In-Ga-O in the amorphous phase (In:Ga at. ratio 1:2), O atom (bonded to 2 In and 1 Ga; 3.66 Å from the defect) at an O vacancy holding two H (charge +2; as one H on metal and a hydroxyl; the missing O was bonded to 2 In and 1 Ga; nearest metals Ga at 1.9 Å, In at 2.3 Å, In at 2.4 Å, In at 3.4 Å and Ga at 3.5 Å) by r2SCAN (remark: not checked against measurements; a learned potential made the glass; includes a lasting rearrangement of the glass; without the cell's charged background, about 0.2 eV higher per unit of positive charge; with the core hole its sign may differ) => initial-state O 1s binding energy relative to the average for oxygen in the defect-free film -0.03 eV, O 1s BE shift (initial state only, same atom, defective minus pristine) 0.10 eV
amorphous In-Ga-Zn oxide (In:Ga:Zn = 3:2:1), O atom (bonded to 2 In, 1 Ga and 1 Zn; 3.68 Å from the defect) at an O vacancy holding two H (charge +2; as one H on metal and a hydroxyl; the missing O was bonded to 2 In and 2 Ga; nearest metals Ga at 1.7 Å, In at 2.3 Å, In at 2.4 Å, Ga at 2.6 Å and In at 3.5 Å) by r2SCAN (remark: not checked against measurements; a learned potential made the glass; without the cell's charged background, about 0.2 eV higher per unit of positive charge; with the core hole its sign may differ) => initial-state O 1s binding energy relative to the average for oxygen in the defect-free film 0.50 eV, O 1s BE shift (initial state only, same atom, defective minus pristine) 0.49 eV
amorphous In-Ga oxide (In:Ga = 1:5), O atom (bonded to 3 Ga; 3.23 Å from the defect) at an O vacancy (charge +2; the missing O was bonded to 3 Ga; nearest metals Ga at 2.1 Å, Ga at 2.5 Å, Ga at 2.8 Å, Ga at 3.1 Å and Ga at 3.2 Å) by r2SCAN (remark: not checked against measurements; a learned potential made the glass; without the cell's charged background, about 0.2 eV higher per unit of positive charge; with the core hole its sign may differ) => initial-state O 1s binding energy relative to the average for oxygen in the defect-free film 0.37 eV, O 1s BE shift (initial state only, same atom, defective minus pristine) 0.04 eV
Ga-Zn-O in the amorphous phase (Ga:Zn at. ratio 2:1), O atom (bonded to 2 Ga and 1 Zn; 3.52 Å from the defect) at an O vacancy (charge +2; the missing O was bonded to 2 Ga and 1 Zn; nearest metals Ga at 2.0 Å, Ga at 2.3 Å, Zn at 2.5 Å, Ga at 3.1 Å and Ga at 3.4 Å) by r2SCAN (remark: not checked against measurements; a learned potential made the glass; includes a lasting rearrangement of the glass; without the cell's charged background, about 0.2 eV higher per unit of positive charge; with the core hole its sign may differ) => initial-state O 1s binding energy relative to the average for oxygen in the defect-free film 0.22 eV, O 1s BE shift (initial state only, same atom, defective minus pristine) 0.10 eV
amorphous In-Ga-Zn oxide (In:Ga:Zn = 1:1:4), interstitial H (charge -1; with two electrons trapped on metals) by r2SCAN (remark: not checked against measurements; a learned potential made the glass; without the cell's charged background, about 0.2 eV higher per unit of positive charge; with the core hole its sign may differ; most sites may ionize in a larger cell; some sites aren't minima in HSE06; some sites include a lasting rearrangement of the glass; most sites are probably less stable than at charge +1) => O 1s core-level shift ΔE_B in the initial-state approximation, averaged over O within 4 Å of the defect excluding hydroxyl groups and referenced to those atoms without the defect (mean value for 26 sites) -0.07 eV, initial-state O 1s binding energy shift (averaged over non-hydroxyl O within 4 Å of the defect, relative to the same atoms in the defect-free structure, minimum of 26 sites) -0.36 eV, initial-state O 1s core-electron binding energy shift (ΔCEBE) from the same atoms in the defect-free host, averaged over non-hydroxyl O within 4 Å of the defect, maximum of 26 sites sampled 0.12 eV
In-Zn-O in the amorphous phase (In:Zn at. ratio 2:1), O atom (bonded to 2 In and 2 Zn; 3.50 Å from the defect) at an O vacancy (charge 0; the missing O was bonded to 1 In and 3 Zn; nearest metals Zn at 1.9 Å, In at 2.2 Å, Zn at 2.3 Å, Zn at 2.3 Å and In at 3.3 Å) by r2SCAN (remark: not checked against measurements; a learned potential made the glass; includes a lasting rearrangement of the glass; with the core hole its sign may differ) => initial-state O 1s binding energy relative to the average for oxygen in the defect-free film -0.27 eV, O 1s BE shift (initial state only, same atom, defective minus pristine) -0.11 eV
amorphous 3:1:2 indium-gallium-zinc oxide, O atom (bonded to 1 Ga and 3 Zn; to 1 Ga and 2 Zn without the defect; 2.88 Å from the defect) at an O vacancy with one H 2.8 Å away (charge -1; as H on metal; the missing O was bonded to 2 In, 1 Ga and 1 Zn; the metals nearest to the vacant site are In at 1.5 Å, In at 2.1 Å, Zn at 2.2 Å, Ga at 2.2 Å and Ga at 3.4 Å) by r2SCAN (remark: not checked against measurements; a learned potential made the glass; metals trap two of the electrons, and in HSE06 such forms are almost never as stable as charge +1; without the cell's charged background, about 0.2 eV higher per unit of positive charge; with the core hole its sign may differ) => initial-state O 1s binding energy relative to the average for oxygen in the defect-free film -0.52 eV, O 1s BE shift (initial state only, same atom, defective minus pristine) 0.21 eV
amorphous 1:3:6 indium-gallium-zinc oxide, O atom (bonded to 4 Zn; 2.85 Å from the defect) at interstitial H (charge -1; as H on metal; nearest metals Zn at 1.6 Å, Zn at 1.9 Å, Zn at 2.7 Å, Ga at 2.9 Å and Zn at 3.3 Å) by r2SCAN (remark: not checked against measurements; a learned potential made the glass; usually not the lowest form at this charge; includes a lasting rearrangement of the glass; without the cell's charged background, about 0.2 eV higher per unit of positive charge; with the core hole its sign may differ) => initial-state O 1s binding energy relative to the average for oxygen in the defect-free film -0.21 eV, O 1s BE shift (initial state only, same atom, defective minus pristine) -0.18 eV
amorphous 2:1:3 indium-gallium-zinc oxide, O atom (neighbours Zn at 2.00 Å (which has 4 O), Zn at 2.02 Å (4 O), Zn at 2.07 Å (4 O), In at 2.12 Å (4 O); 2.32 Å from the defect) at an O vacancy (charge +2; the missing O was bonded to 2 In and 1 Zn; nearest metals Zn at 2.1 Å, In at 2.4 Å, In at 2.8 Å, Zn at 3.1 Å and Zn at 3.1 Å) by r2SCAN (remark: not checked against measurements; a learned potential made the glass; includes a lasting rearrangement of the glass; without the cell's charged background, about 0.2 eV higher per unit of positive charge; with the core hole its sign may differ) => initial-state O 1s binding energy relative to the average for oxygen in the defect-free film 0.73 eV, O 1s BE shift (initial state only, same atom, defective minus pristine) 1.06 eV
In-Zn-O in the amorphous phase (In:Zn at. ratio 1:2), O atom (bonded to 3 In and 1 Zn; 3.10 Å from the defect) at an O vacancy holding one H (charge -1; as H on metal; the missing O was bonded to 4 Zn; nearest metals Zn at 1.8 Å, Zn at 1.8 Å, Zn at 2.0 Å, Zn at 2.1 Å and Zn at 2.9 Å) by r2SCAN (remark: not checked against measurements; a learned potential made the glass; it may ionize in a larger cell; metals trap two of the electrons, and in HSE06 such forms are almost never as stable as charge +1; without the cell's charged background, about 0.2 eV higher per unit of positive charge; with the core hole its sign may differ) => initial-state O 1s binding energy relative to the average for oxygen in the defect-free film 0.39 eV, O 1s BE shift (initial state only, same atom, defective minus pristine) 0.07 eV
amorphous Ga-Zn oxide (Ga:Zn = 5:1), O atom (bonded to 3 Ga; 3.37 Å from the defect) at an O vacancy (charge +2; the missing O was bonded to 2 Ga and 1 Zn; nearest metals Ga at 2.0 Å, Ga at 2.1 Å, Zn at 2.5 Å, Ga at 3.6 Å and Zn at 3.7 Å) by r2SCAN (remark: not checked against measurements; a learned potential made the glass; without the cell's charged background, about 0.2 eV higher per unit of positive charge; with the core hole its sign may differ) => initial-state O 1s binding energy relative to the average for oxygen in the defect-free film 0.50 eV, O 1s BE shift (initial state only, same atom, defective minus pristine) -0.19 eV
Ga-Zn-O in the amorphous phase (Ga:Zn at. ratio 1:5), O atom (bonded to 3 Ga; 2.82 Å from the defect) at an O vacancy holding one H (charge +1; as H on metal; the missing O was bonded to 2 Ga and 1 Zn; nearest metals Ga at 1.7 Å, Zn at 2.0 Å, Ga at 2.9 Å, Zn at 3.1 Å and Ga at 3.4 Å) by r2SCAN (remark: not checked against measurements; a learned potential made the glass; without the cell's charged background, about 0.2 eV higher per unit of positive charge; with the core hole its sign may differ) => initial-state O 1s binding energy relative to the average for oxygen in the defect-free film 0.78 eV, O 1s BE shift (initial state only, same atom, defective minus pristine) 0.44 eV